Calculated properties

transition-state theory on r2SCAN+rVV10 gives tetrakis(dimethylamido)molybdenum adsorbed on methylated amorphous SiO2 (a model of SiOCH), with 2.8 Si-CH3 and 1.4 OH per nm² (1.45 nm² cell) (remark: not checked against measurements; one patch of a glass that a learned potential made; the slab may have a lower form) a Arrhenius activation energy of molecular desorption (250 °C) of 0.84 eV, a log10 of the prefactor of molecular desorption in s⁻¹ (250 °C) of 18.5, a log10 of the rate constant of molecular desorption in s⁻¹ (150 °C) of 8.5, a log10 of the rate constant of molecular desorption in s⁻¹ (250 °C) of 10.4, a log10 of the rate constant of molecular desorption in s⁻¹ (350 °C) of 11.7 and a log10 of the rate constant of molecular desorption in s⁻¹ (450 °C) of 12.6.

DFT-r2SCAN gives an O atom (bonded to 1 In, 1 Ga and 2 Zn; 3.01 Å from the defect) at an O vacancy (charge +2; the missing O was bonded to 1 In, 1 Ga and 1 Zn; nearest metals Ga at 2.3 Å, In at 2.5 Å, Zn at 2.7 Å, Ga at 2.7 Å and Ga at 3.2 Å) in amorphous InGaZnO4 (remark: not checked against measurements; a learned potential made the glass; without the cell's charged background, about 0.2 eV higher per unit of positive charge; with the core hole its sign may differ) an initial-state O 1s binding-energy shift (relative to its element's mean in the defect-free film) of 0.35 eV and an initial-state O 1s binding-energy shift (relative to the same atom without the defect) of 0.23 eV.

DFT-HSE06 predicts that a complex of substitutional N on the O site and a Zn-site vacancy (NO–VZn) in zincite (zinc oxide) (charge state 0, total spin 1/2, approximate point group C1) (remark: this charge is never the stable one) has a net spin on all the N atoms of 0.71 electrons, a net spin on all the O atoms of 0.26 electrons and a net spin on all the Zn atoms of 0.03 electrons.

transition-state theory on HSE06-D3(BJ)//r2SCAN+rVV10 gives the reaction Si-H* + BCl3 → Si-BCl2* + HCl (ligand exchange on a hydrogen-ended surface) on H-passivated Si(111) with a single H on every outermost Si atom (1.15 nm² supercell) (remark: not checked against measurements) a log10 of the rate of crossing the barrier in s⁻¹ (from the gas at 1 Torr, per free site, 100 °C) of -14.9, a log10 of the rate of crossing the barrier in s⁻¹ (from the gas at 1 Torr, per free site, 200 °C) of -11.4, a log10 of the rate of crossing the barrier in s⁻¹ (from the gas at 1 Torr, per free site, 300 °C) of -9.0, a log10 of the rate of crossing the barrier in s⁻¹ (from the gas at 1 Torr, per free site, 400 °C) of -7.3, a log10 of the rate constant of crossing the barrier in s⁻¹ (from the adsorbed state, 100 °C) of -8.2 and a log10 of the rate constant of crossing the barrier in s⁻¹ (from the adsorbed state, 200 °C) of -3.9.

ωB97M-V//ωB97X-D3(BJ) gives gaseous n-C4F9 (name: nonafluorobutyl radical) an adiabatic ionization energy of 8.85 eV and an adiabatic electron affinity of 2.15 eV.

r2SCAN+rVV10 on rescaled r2SCAN geometries gives Cl trapped at a vacancy of Si in orthorhombic titanium disilicide (TiSi2) (space group Fddd) (Cl adjacent to 5 Ti and 9 Si, including the cost of creating the vacancy, HCl as Cl source with H2 as by-product, elemental reservoir for the removed Si) (remark: not checked against measurements) a solution energy (without zero-point energy) of 1.85 eV and a solution energy (with zero-point energy from r2SCAN) of 1.84 eV.

ωB97X-D3(BJ) predicts that gaseous pyridazine has a C-H bond length of 1.084 Å, a shortest C-C bond length of 1.375 Å, a longest C-C bond length of 1.393 Å, a C-N bond length of 1.327 Å and a N-N distance of 1.323 Å.

LAK on r2SCAN geometries predicts that a Zn atom (bonded to 4 O at 1.89 to 2.11 Å) in amorphous Ga-Zn mixed oxide with a molar Ga-to-Zn ratio of 1:1 (defect-free quenched configuration #2) (remark: such values missed their lab check; a learned potential made the glass) has a quadrupole coupling C_Q of ⁶⁷Zn of 19.7 MHz.

PBE0-D3(BJ)//ωB97X-D3(BJ) predicts that the gas-phase dissociation FeCpMe(CO) → FeCp(CO) + CH3 (remark: not checked against measurements) has a bond dissociation energy at 0 K of 1.73 eV.

PBE0-D3(BJ)/SMD//B3LYP-D4 with no outer waters gives the aqueous conversion of [MnCl3(H2O)2]⁻ (trigonal bipyramidal, sextet) to [MnCl3(H2O)]⁻ (tetrahedral, sextet) (balanced by liquid water) (remark: not checked against measurements) a standard Gibbs energy change at 25 °C of -7.3 kJ/mol.

rev-vdW-DF2 gives an ordered monolayer of the thiol C2H6S (R-SH → RS* + ½ H2, R = ethyl) on adsorbate-free Ta(110) surface (3.72 molecules/nm², 2 per cell) (remark: this kind of calculation missed its lab check) a monolayer thickness (from the uncoated surface's top atom to the molecules', not counting H) of 4.0 Å.

scalar-relativistic Hartree-Fock gives a pair of neutral Ga and Ir atoms in vacuum (state: lowest found, energy reference: free atoms) (remark: not checked against measurements) an interaction energy (0.8 Å apart) of 475.3 eV and an interaction energy (0.9 Å apart) of 289.6 eV.